First-principles data

According to optB88-vdW, MgCdVO$_4$ (magnesium cadmium vanadium oxide) [Cm] (remark: doubtful: it includes the strain energy of another functional's geometry) has a formation energy of -2.24 eV per atom.
At the optB86b-vdW level, TiMo$_3$B$_4$ (titanium molybdenum boride) [Pmm2] shows a density of states within about 0.2 eV of the Fermi level of 0.386 states/eV per atom.
At the HSE06 level, Ge2S3 [R-3] (-1% uniaxial strain along [0001]) shows a theoretical band gap of 0.81 eV.
According to r2SCAN, CdHg3Zn2Se6 [Cm] has a density of 6.745 g/cm³, a mean distance to the nearest neighbour of 2.556 Å, a lattice constant a of 22.17 Å, a lattice constant b of 4.235 Å, a lattice constant c of 7.323 Å and a β of the conventional cell of 109.2 °.